Calculated properties

W₂₅Mo₃GeAs (P4mm, tetragonal) / DFT (r2SCAN) / ΔH_f 0.0 eV per atom
Ag₁₂RhWO₈(PO₄)₂ (F23, cubic) / DFT (r2SCAN) / ΔH_f -0.9 eV per atom
ErPdSb (P6₃mc, hexagonal) / DFT (r2SCAN) / ΔH_f -1.2 eV per atom
Sc₁₇RuTaMo₂O₃₆ (P1, triclinic) / DFT (r2SCAN) / ΔH_f -3.4 eV per atom
HgZn₃Si₂₁P₃ (P3̄m1, trigonal) / r2SCAN+rVV10 / ΔH_f -0.1 eV per atom
Zr₁₂TlPbC₆Te₄ (P6̄, hexagonal) / DFT (r2SCAN) / ΔH_f -0.9 eV per atom
RbMnZnAs2 (Pnma) / DFT (r2SCAN) / ΔH_f -0.4 eV per atom
Bi₇Ni₄PO₂₄ (Pmm2, orthorhombic) / r2SCAN+U / ΔH_f -1.1 eV per atom
Zr₃TaN₄ (Cmmm, orthorhombic) / DFT (r2SCAN) / ΔH_f -1.7 eV per atom
Mn8Ge (I4/mmm) / DFT (r2SCAN) / ΔH_f 0.0 eV per atom
LuNi₄ (P3₁12, trigonal) / DFT (r2SCAN) / ΔH_f -0.3 eV per atom
CsTa₁₄Si₁₄N₃₅ (P3, trigonal) / DFT (r2SCAN) / ΔH_f -1.2 eV per atom
La₂NiO₃F₂ (C2/c, monoclinic) / r2SCAN+U / ΔH_f -3.4 eV per atom
Pr₂Hf₂O₇ (Fd3̄m, cubic) / DFT (r2SCAN) / ΔH_f -3.8 eV per atom
Ce₄Ni₃N₇ (Immm, orthorhombic) / r2SCAN+rVV10 / ΔH_f -1.2 eV per atom
AgZn₂AlSe₄ (I4̄2m, tetragonal) / DFT (r2SCAN) / ΔH_f -0.8 eV per atom
GaRh₃Se₆ (I4₁/amd, tetragonal) / DFT (r2SCAN) / ΔH_f -0.5 eV per atom
Tl₂GeO₃ (C2/c, monoclinic) / HSEsol / ΔH_f -1.2 eV per atom
TlAlO₂(OH)₂ (Pc, monoclinic) / r2SCAN+rVV10 / ΔH_f -1.7 eV per atom
Cs₂ZnZrSe₄ (Fddd, orthorhombic) / r2SCAN+rVV10 / ΔH_f -1.4 eV per atom
ZnGe₈N₁₀ (R3̄, rhombohedral) / DFT (r2SCAN) / ΔH_f 0.0 eV per atom
GaTi₆VO₁₆ (Pm, monoclinic) / r2SCAN+rVV10 / ΔH_f -3.1 eV per atom
RbNaCu₂O₄ (Pnma, orthorhombic) / DFT (r2SCAN) / ΔH_f -1.1 eV per atom
ReCoNi₂ (Cmcm, orthorhombic) / DFT (r2SCAN) / ΔH_f 0.1 eV per atom